First-principles data

[ωB97M-V//ωB97X-D3(BJ)] gas-phase dissociative electron attachment e⁻ + GeMe3(NEtMe) → GeMe3 + NEtMe⁻ (remark: not checked against measurements): thermochemical threshold Eth(0 K) = 2.62 eV
[r2SCAN+rVV10] Si(100)-2×1 with both atoms of every dimer capped by a single H, reaction Si-H* + MoO2Cl2 → Si-Cl* + MoHO2Cl (ligand's swap with surface hydrogen), 1.18 nm² supercell (remark: not checked against measurements): activation energy from the adsorbed state = 1.01 eV, transition-state energy relative to the separated reactants = 0.57 eV, reverse reaction barrier relative to the adsorbed product state = 0.51 eV, Ea,overall incl. desorption (largest energy increase from any state to a later one) = 1.01 eV